Simulation summary

Task: estimate the DFT (r2SCAN) result for the (010) surface of CaLaAg3 (Cmcm).
Answer: γ_surf 0.57 J/m2

Q: What does DFT (r2SCAN) give for the (010) surface of SrLa8Zr7N16 (P1)?
A: The γ_surf is 1.10 J/m2.

Task: estimate the DFT (r2SCAN) result for the (211) surface of Li4MgZn3N4 (P-43m).
Answer: γ_surf 1.38 J/m2

Task: estimate the r²SCAN+rVV10 result for the (21-1) surface of BiInSe2 (P2_1/m).
Answer: γ_surf 0.38 J/m2

Q: What does DFT (r2SCAN) give for the (100) surface of Mn2Fe7Si3 (P-1)?
A: The γ_surf is 1.75 J/m2.

Q: What does DFT (r2SCAN) give for the (12-32) surface of Ca3MoO6 (R-3)?
A: The γ_surf is 1.04 J/m2.

Task: estimate the r²SCAN+rVV10 result for the (100) surface of AuAlTe2 (I-42d).
Answer: γ_surf 0.35 J/m2

Task: estimate the r²SCAN+rVV10 result for the (10-11) surface of HoErOs4 (P6_3mc).
Answer: γ_surf 2.73 J/m2

Task: estimate the DFT (r2SCAN) result for the (001) surface of La9Pt26B10 (I4mm).
Answer: γ_surf 1.25 J/m2

Task: estimate the r²SCAN+rVV10 result for the (105) surface of OsAl2 (I4/mmm).
Answer: γ_surf 2.56 J/m2

Q: What does DFT (r2SCAN) give for the (210) surface of ScMgIr2 (Fm-3m)?
A: The γ_surf is 2.21 J/m2.

Q: What does DFT (PBEsol) give for the (111) surface of Zr6CuAu2 (Fmmm)?
A: The γ_surf is 1.92 J/m2.